DFT results

r2SCAN meta-GGA run on LiScGe (space group P63mc, hexagonal) finished: compression modulus = 73 GPa
DFT (PBE) run on Mg3Ti2B10 (space group P6/mmm, hexagonal) finished: mass density = 3.32 g/cm3, cohesive energy = 5.65 eV atom⁻¹, density of states at the Fermi level = 0.16 per eV per atom
r2SCAN meta-GGA run on CsInTe2 (space group I-42d) finished: mass density = 4.71 g/cm3, E_compound − E_competing phases = 53 meV/atom, cohesive energy = 2.79 eV atom⁻¹
r2SCAN meta-GGA run on MnFe2Se4 (space group I222, orthorhombic) finished: magnetization M = 0.00 μB/atom
r2SCAN meta-GGA run on Na2GeTeO6 (space group R-3, rhombohedral) finished: formation energy per atom = -1.56 eV atom⁻¹
r2SCAN meta-GGA run on KMnO2 (space group Pmc21, orthorhombic) finished: magnetization M = 0.00 μB/atom
r2SCAN+rVV10 run on CrNbOF5 (space group P1) finished: theoretical band gap = 0.35 eV
DFT (PBE) run on Sc6OsPd2 (space group P-62m, hexagonal) finished: magnetization M = 0.00 μB/atom
r2SCAN meta-GGA run on CeNi4Pb (space group F-43m, cubic) finished: volume = 15.0 Å^3/atom
r2SCAN meta-GGA run on Sc2ZnGe (space group Amm2, orthorhombic) finished: largest site-resolved magnetic moment = 0.18 Bohr magnetons, μ0M = 0.10 T, magnitude of the spin polarisation P at the Fermi energy = 23 %, energetic preference for ferromagnetism over the lowest-lying alternative ordering = 8.2 meV per magnetic atom
r2SCAN+D4 run on Li5BiI4 (space group P21/m, monoclinic) finished: mass density = 3.92 g/cm3, E_compound − E_competing phases = 74 meV/atom
r2SCAN, under hydrostatic pressure run on Ir2MoO6 (space group P312) finished: B (hydrostatic compression) = 271 GPa
a learned potential, harmonic, on a structure that the potential relaxed and DFT didn't run on BaReO3Cl3 (space group Pmn21, orthorhombic) finished: MLIP-predicted lowest ω_opt(Γ) (< 0 if imaginary) = 36 cm^-1, MLIP highest zone-center phonon frequency without the non-analytical correction = 983 cm^-1, MLIP-predicted frequency of the softest cell-doubling mode (negative for an unstable mode) = 31 cm^-1, MLIP minimum phonon frequency ω_min (negative if imaginary, otherwise 0) = 0 cm^-1, maximum phonon frequency (machine-learning potential) = 993 cm^-1, average phonon frequency from a machine-learning interatomic potential = 276 cm^-1
DFT (PBE) run on YAu2 (space group I4/mmm) finished: volume = 21.3 Å^3/atom
r2SCAN+U run on MgNiTi2O6 (space group R-3, rhombohedral) (remark: the magnetic order is undecided) finished: largest site-resolved magnetic moment = 1.69 Bohr magnetons, μ0M = 0.23 T, energetic preference for ferromagnetism over the lowest-lying alternative ordering = 0.0 meV per magnetic atom
r2SCAN meta-GGA run on Zr4Al3 (space group P6/mmm, hexagonal) finished: magnetization M = 0.00 μB/atom
r2SCAN+U run on La2Mn7O10 (space group I-4m2, tetragonal) finished: mass density = 5.17 g/cm3, E_compound − E_competing phases = 37 meV/atom
r2SCAN meta-GGA run on Li4Mn2Sb3 (space group Cc) finished: mass density = 4.11 g/cm3, E_compound − E_competing phases = 45 meV/atom, cohesive energy = 2.77 eV atom⁻¹, density of states at the Fermi level = 0.23 per eV per atom
DFT (PBE) run on sodalite-type LaB3C3, non-spin-polarized finished: theoretical band gap = 0.65 eV
the learned potential PET-OMATPES, at its own relaxed structure and not DFT's run on Rb2CrI4Br (space group I4mm, tetragonal) finished: volume after relaxation with a machine-learning potential only = 42.89 Å^3/atom, formation energy of the structure optimised solely with a machine-learnt potential = -1.280 eV atom⁻¹, energy above hull after MLIP-only relaxation = 52 meV/atom
r2SCAN meta-GGA run on CaRuSi (space group P4/nmm) finished: volume = 20.0 Å^3/atom
r2SCAN+rVV10 run on KBaP5 (space group Imm2, orthorhombic) finished: magnetization M = 0.00 μB/atom
r2SCAN+rVV10 run on Cs2CoMn2Te4 (space group P4222, tetragonal) finished: formation energy per atom = -0.78 eV atom⁻¹
HSE06 hybrid DFT run on K2AuAlAs2 (space group Pmma, orthorhombic) finished: theoretical band gap = 0.00 eV